First-principles data

When an In atom (bonded to 5 O; 3.05 Å from the defect) at interstitial H (charge -1; as H on metal; nearest metals In at 1.8 Å, Ga at 3.0 Å, Ga at 3.0 Å, In at 3.0 Å and Zn at 3.1 Å) in amorphous InGaZnO4 of low density (4.75 g/cm³) is calculated with LAK on r²SCAN geometries (remark: such values missed their lab check, which had only other elements; a learned potential made the glass; usually not the lowest form at this charge), the ¹¹⁵In NQCC (C_Q) is 297 MHz. We ran ωB97M-V/C-PCM//B3LYP-D4 on the reaction producing GaF(OH)(OOH)(H2O) plus Ga(OH)3(H2O) from Ga(OH)2(OGaF(OH)(H2O))(H2O) and H2O2 in aqueous medium (undissociated molecules at 1 mol/L in pure water, no explicit solvent) (remark: checked against only a few measurements) and found that its reaction Gibbs energy Δ_rG at 25 °C is 56.7 kJ mol⁻¹. When the etch step *Ir + *O → IrO(g) (the Ir is an adatom, and takes O from the terrace) on Ir(111) with a terrace O coverage of 1.0 nm⁻² (1.02 nm² cell) is calculated with r²SCAN+rVV10 (remark: the open-shell product is less sure), the zero-point contribution to ΔE_rxn to the separated products is -0.03 eV. When the band of the antisymmetric N-H stretch of weakly hydrogen-bonded NH2 bonded to Si (one mode per cell) at the reacting site after the step N-H* + SiMe3Cl → N-SiMe2Cl* + CH4 on (0001) face of beta-Si3N4 carrying 6.0 NH2 sites and 6.0 NH sites per nm² (1.5 nm² cell) is calculated with HSE06-D3(BJ) (remark: not checked against measurements; the product may have lower forms), the out-of-plane IR intensity per cell is 19 km/mol. When gaseous MoCl3(OiPr)⁺ (doublet, cation of: trichloro(isopropoxo)molybdenum) is calculated with ωB97X-D3(BJ), the q_Hirshfeld(Mo) is 0.83 e, the lowest net atomic charge on Cl from Hirshfeld population analysis is -0.03 e, the highest q_Hirshfeld among the Cl atoms is 0.01 e, the net Hirshfeld charge on the OiPr ligand is 0.21 e, the Hirshfeld N_α − N_β for the Mo atom is 0.73 and the min. Hirshfeld spin on one Cl atom is 0.03. We ran rev-vdW-DF2 on cyclo[C(C(CH)(CH3))CHCHC(CH3)CHCH]_ad + O_ad → cyclo[C(C(CH)(CH3))CHCHC(CH2)CHCH]_ad + OH_ad on the (10-11) surface of Ru and found that its d_TS(C-H), breaking bond is 1.44 angstrom, its forming H-O bond distance at the TS is 1.31 angstrom, its imaginary frequency of the transition state (magnitude, rigid slab) is 1485 cm-1, its transition-state net Bader charge of the adsorbate is -1.54 e and its ZPE correction to E_a,fwd is -0.22 eV. When the electron-induced dipolar dissociation of gaseous BH(OH2) into H⁻ and B(OH2)⁺ is calculated with CCSD(T)//ωB97X-D3(BJ) (remark: not checked against measurements; a structure keeps a stray imaginary mode; the neutral has a lower form), the thermodynamic threshold energy at 0 K is 9.01 eV. We ran HSE06 on r²SCAN geometries on a Ga atom (bonded to 4 O at 1.79 to 1.88 Å) in amorphous In-Ga-Zn oxide (In:Ga:Zn = 1:3:2) (defect-free, quenched sample 3) (remark: such values missed their lab check; a learned potential made the glass; the sign means little, as η is near 1) and found that its C_Q(⁷¹Ga) is -16.8 MHz. We ran r²SCAN+rVV10//rev-vdW-DF2 on MoF adsorbed on O-precovered Mo(110) with 6.2 O atoms per nm² (1.12 nm² cell) (remark: the same calculation in rev-vdW-DF2 missed its lab check on clean surfaces) and found that its formation energy (reference species: Mo(s), HF(g), H2(g)) is 0.38 eV and its ΔE_ads relative to the clean surface (positive = weaker adsorption) is 0.79 eV. When the gas-phase reaction Bi(OEt)3 → Bi(OEt)2 + OEt is calculated with r²SCAN-D4//PBE0-D3(BJ) (remark: not checked against measurements), the DH_298 (bond dissociation enthalpy) is 254.5 kJ mol⁻¹. We ran DFT-r2SCAN on β-Ga2O3:Mo (C2/m) with [Mo] = 3.2×10²¹ cm⁻³ (8.33% of the Ga sites) (periodic array of neutral dopants, site beside 6 O, at the undoped r2SCAN lattice, no spin-orbit coupling) (remark: not checked against measurements; one dopant per cell can't show mixed charge states) and found that its number of free carriers per dopant atom in the host bands is 0.00. We ran DD-PBE0 on interstitial hydrogen in amorphous indium gallium zinc oxide (In:Ga:Zn = 1:2:1) (171-atom sample no. 4, Fermi level at the conduction band minimum, against ½H2) (remark: a learned potential made the glass; the activation energy is too high, to judge by measurements) and found that its ΔE_f(min) + ΔE_m(long-range) for charge state +1 is 0.81 eV. When a C atom (in C3H8N; bonded to 2 H, N and C) of the adsorbed product of the step Si-H* + Hf(NEtMe)4 → Si-NEtMe* + HfH(NEtMe)3 on H–Si(100)(2×1) with one Si–H bond per dimer atom (coverage 0.85 per nm²) is calculated with PBEsol ΔSCF on r²SCAN+rVV10 geometries (remark: the product may have lower forms), the binding energy E_b of the carbon 1s level with respect to the vacuum level of the surface without adsorbates (calibrated to one measured line) is 290.12 eV. When an isolated pair of neutral Be and Sc atoms (lowest electronic state found, head-on collision, by centre-of-mass energy) is calculated with scalar-relativistic ωB97M-V (remark: not checked against measurements), the r_min(E = 1 eV) is 1.969 angstrom, the r_min(E = 3 eV) is 1.648 angstrom, the r_min(E = 10 eV) is 1.215 angstrom, the r_min(E = 30 eV) is 0.948 angstrom, the r_min(E = 100 eV) is 0.691 angstrom and the r_min(E = 300 eV) is 0.4602 angstrom. We ran PBE0-D3(BJ) on r²SCAN+rVV10 geometries on one triplet O2 molecule in densified a-SiO2 (at one cell's lowest site, centred 2.79 Å from the nearest atom of the undisturbed glass, closest contact O to O 2.75 Å) (remark: not checked against measurements; the glass is a bond-switching model; the search can miss sites where the gas takes an electron or reacts) and found that its solution energy (relative to the free gas, negative if bound) is -0.10 eV. When an interstitial O2 in amorphous InGaZnO_x (In:Ga:Zn = 5:1:3) (at a site beside a void where it rests at charge 0 as a triplet O2 molecule, with O bonded to Zn at 2.47 Å, In at 2.64 Å, and O bonded to Zn at 2.40 Å) is calculated with DFT-r2SCAN (remark: a learned potential made the glass; not checked against measurements, and a related check on crystals missed; one site in one model; in a larger cell the conduction band may take its electrons), the (0/2−) CTL below the CBM is 0.46 eV. When SiH4 adsorbed on amorphous Al2O3 with 7.2 F per nm² (coverage 0.90 per nm², intact) is calculated with r²SCAN+rVV10 (remark: one small patch, and a learned potential made the glass; the surface is metastable, as it has a lower form), the closest bonding distance of adsorbate H to surface Al is 1.98 angstrom and the largest Si-H bond length change, adsorbed minus free molecule is 0.032 angstrom. We ran r²SCAN+rVV10 on a ferroelectric o-phase (Pca21) HfO2 (111) layer between two grounded N-terminated MoN (0001) contacts (6 cation planes thick, NiAs-type MoN strained to fit the film, abrupt single-domain model, polarization counted from cubic fluorite) (remark: this method missed its lab check; the electrode is strained by up to 5.9%; an electrode reconstructed; includes any change in the interface's bonding) and found that its Δφ_Bn on switching P from pointing toward the electrode to pointing away from it is 0.25 eV, its n-type SBH difference between polarization states (away from minus toward the electrode, scaled to large film thickness) is 0.29 eV and its λ_eff is 0.040 angstrom. When gaseous HfBr (name: hafnium monobromide) is calculated with B2GP-PLYP-D3(BJ)//ωB97X-D3(BJ) (remark: not checked against measurements; spin-contaminated), the electron affinity (vertical) is 0.48 eV, the AEA is 0.58 eV and the first VDE of the corresponding monoanion is 0.69 eV. When individual Au atom on a free-standing 1H-MoS2 membrane with a single-atom Mo vacancy is calculated with RPBE on r²SCAN+rVV10 geometries (remark: the same calculation in r2SCAN+rVV10 missed its lab check), the binding strength at the deepest site, measured from the isolated atom (positive if bound) is 2.41 eV, the energy at the penetration transition state, referenced to the free atom is -2.35 eV, the energy of the most strongly bound site measured from the adatom state on the pristine sheet is -2.08 eV and the transition-state energy for passing through the sheet, relative to an adatom on the pristine sheet is -2.02 eV. We ran DFT-HSE06 on a C atom (bonded to 3 Si at 1.85 to 1.88 Å; 0.0 Å from the defect's centre; 0.9 Å into the 4H-SiC from the interface) at a C dangling bond (backed by three Si) (charge 0; spin moment 1 μB; 0.9 Å into the 4H-SiC from the interface) in a stack of SiO2-covered 4H-SiC(11-20) (remark: one small model of the interface) and found that its C IAO charge (ground state) is -0.84 e. When the gas-phase dissociation Ti(NH2)(NMe2) → Ti(NMe2) + NH2 is calculated with B2GP-PLYP-D3(BJ)//ωB97X-D3(BJ) (remark: not checked against measurements; a structure keeps a stray imaginary mode; a ground state's spin is unsure), the bond cleavage energy at 0 K is 4.10 eV. We ran r²SCAN + transition-state theory with a kT/h prefactor on a regular O atom near the interface of amorphous Al2O3 on amorphous InGa3Zn2O8 (0.3 Å into the amorphous InGa3Zn2O8 from interface 1, total charge +1, reaction: O-H → H on another O, sought towards the channel's middle) (remark: one path at one site in one model; not checked against measurements) and found that its log10 of the zero-point-energy-corrected forward reaction frequency in Hz (s⁻¹) at 125 °C is 10.3, its log10 of the zero-point-energy-corrected forward reaction frequency in Hz (s⁻¹) at 400 °C is 11.6, its log10 of the ZPE-corrected reverse rate constant in s⁻¹ at 125 °C is 6.0 and its log10 of the ZPE-corrected reverse rate constant in s⁻¹ at 400 °C is 9.0. We ran LAK on r²SCAN geometries on a Ga atom (bonded to 4 O; 3.82 Å from the defect) at an O vacancy (charge 0; the missing O was bonded to 3 In; nearest metals In at 1.3 Å, In at 1.9 Å, In at 2.6 Å, In at 3.6 Å and Zn at 3.8 Å) in amorphous InGaZnO_x (In/Ga/Zn molar ratio 3/1/2) (remark: such values missed their lab check; a learned potential made the glass) and found that its C_Q(⁷¹Ga) is 13.0 MHz.